Simulation summary

Calculations on an ultrathin sheet of PbZnSe2 (+4.5% equibiaxial in-plane strain) with PBE0@PBE (remark: doubtful) yield an ionization potential of 6.86 eV.

Calculations on a sheet of Hf3S5Se with DFT-HSE06 yield an ionization potential of 6.71 eV.

Calculations on an ultrathin sheet of PbSn3O4 with DFT (LDA) (remark: doubtful) yield an ionization potential of 4.89 eV.

With PW91, we obtain for an ultrathin sheet of ordered SnS1.25Se0.75 (uniaxial strain of +1% in the sheet plane, transverse to the shortest primitive vector, no Poisson relaxation) (remark: doubtful) an ionization potential of 6.21 eV.

With DFT-PBE, we obtain for an ultrathin sheet of hafnium disulphide (+1% uniaxial strain along the shortest lattice vector) an ionization potential of 6.42 eV.

With rev-vdW-DF2, we obtain for an ultrathin sheet of ordered In0.5Ga0.5Se (+0.75% equibiaxial in-plane strain) (remark: doubtful) an ionization potential of 6.12 eV.

With DFT-r2SCAN, we obtain for an ultrathin sheet of ordered W0.5Mo0.5Se2 (-1.6% equibiaxial in-plane strain) an ionization potential of 5.36 eV.

With DFT-PBE, we obtain for a sheet of HfSSe an ionization potential of 5.74 eV.

Calculations on a sheet of WSSe with optB88-vdW (remark: doubtful) yield an ionization potential of 5.25 eV.

With DFT-PBEsol, we obtain for a sheet of W2MoS6 an ionization potential of 5.81 eV.

With HSE06@PBE, we obtain for a sheet of Bi2Sb2Te3Se3 (-0.8% biaxial strain in its plane) an ionization potential of 5.41 eV.

Calculations on an ultrathin sheet of germanium monoselenide (-0.5% equibiaxial in-plane strain) with DFT-r2SCAN (remark: doubtful) yield an ionization potential of 5.97 eV.

Calculations on an ultrathin sheet of In4Te2SeS (+1.5% uniaxial strain along the shortest lattice vector, other dimensions fixed) with DFT (LDA) (remark: doubtful) yield an ionization potential of 5.56 eV.

Calculations on an ultrathin sheet of cadmium(II) bromide (+1.5% equibiaxial in-plane strain) with DFT-r2SCAN yield an ionization potential of 7.71 eV.

With DFT-PBEsol, we obtain for an ultrathin sheet of Sb2SeTe2 (-0.5% equibiaxial in-plane strain) an ionization potential of 4.87 eV.

With DFT-PBEsol, we obtain for a sheet of PbBi2Te4 an ionization potential of 5.40 eV.